Within AFQMC on cohesion (against r2SCAN), LiBe4N3 (R-3m) is found to have a correction by AFQMC to the cohesive energy of -0.11 eV per atom.
Within AFQMC on cohesion (against r2SCAN), Ge2O7B2 (C2) is found to have a correction by AFQMC to the cohesive energy of -0.01 eV per atom.
calcium zinc oxide (Ca5ZnO6) (C2/m) was studied in AFQMC on cohesion (against r2SCAN), where its correction by AFQMC to the cohesive energy equals -0.15 eV per atom.
Be2SiSe4 (I-4) was studied in AFQMC on cohesion (against r2SCAN+rVV10), where its correction by AFQMC to the cohesive energy equals -0.10 eV per atom.
Within AFQMC on cohesion (against r2SCAN), beryllium tungsten nitride (Be3WN4) (P63mc) is found to have a correction by AFQMC to the cohesive energy of 0.00 eV per atom.
BaSr2O3 (P-3m1) was studied in AFQMC on cohesion (against r2SCAN), where its correction by AFQMC to the cohesive energy equals -0.10 eV per atom.
Within AFQMC on cohesion (against r2SCAN), beta-MoSi2 (P6222) is found to have a correction by AFQMC to the cohesive energy of 0.50 eV per atom.
Within AFQMC on cohesion (against r2SCAN), beryllium tungsten nitride (BeWN2) (P63mc) is found to have a correction by AFQMC to the cohesive energy of 0.16 eV per atom.
strontium magnesium selenide (SrMg2Se4) (Immm) was studied in AFQMC on cohesion (against r2SCAN+rVV10), where its correction by AFQMC to the cohesive energy equals -0.14 eV per atom.
2H-AlP was studied in AFQMC on cohesion (against r2SCAN+rVV10), where its correction by AFQMC to the cohesive energy equals -0.06 eV per atom.
Within AFQMC on cohesion (against r2SCAN), Be4Te3Se (P-4m2) is found to have a correction by AFQMC to the cohesive energy of -0.01 eV per atom.
calcium magnesium telluride (CaMgTe2) (P3m1) was studied in AFQMC on cohesion (against r2SCAN+rVV10), where its correction by AFQMC to the cohesive energy equals -0.22 eV per atom.